## clean TiN(100) surface, reaction [C5H4N]* + Ru(PhEt)(Et-chd) → [C5H4N]Ru(PhEt)* + Et-chd (Ru(PhEt)(Et-chd) = (1-ethyl-1,4-cyclohexadiene)(ethylbenzene)ruthenium) at a full inhibitor layer of pyridine (bound by pyridine → C5H4N* + ½ H2; 4.5 per nm²), 1.78 nm² periodic slab, gas held at 10 Pa
transition-state theory on optB88-vdW//r²SCAN+rVV10 results
remark: not checked against measurements; from a constrained structure, not a true saddle; its electronic state is in doubt; the final products' energy is unknown; with estimated vibrations
log10 of the net rate per site in s⁻¹ at 150 °C, ignoring competing reactions: -65.5
log10 of the net rate per site in s⁻¹ at 250 °C, ignoring competing reactions: -53.2
log10 of the net rate per site in s⁻¹ at 350 °C, ignoring competing reactions: -44.9

## w-AlN, Y replacing Al, charge state q = 0
HSE06 (partly with r²SCAN force constants) + T-matrix results
remark: not checked against measurements
resonant frequency of phonon–defect scattering: 3.7 THz

## Co(0001) with 0.25 ML of adsorbed S
RPBE results
remark: the added element's arrangement is assumed
E_vac − EF: 5.2 eV

## +2 charged peroxide defect (self-trapped holes) in amorphous indium gallium zinc oxide (In:Ga:Zn = 5:1:6), on atoms within a few Å of an O site at the top of the valence band, originally bonded to Ga at 1.88 Å, Zn at 2.00 Å, In at 2.15 Å, Zn at 2.17 Å
HSE06 hybrid DFT results
remark: a learned potential made the glass; not checked against measurements, and a related check on crystals missed; one site in one model; includes a lasting rearrangement of the glass
(+2/0) transition level below the conduction band: 1.31 eV
(+2/0) transition level above the valence band: 0.85 eV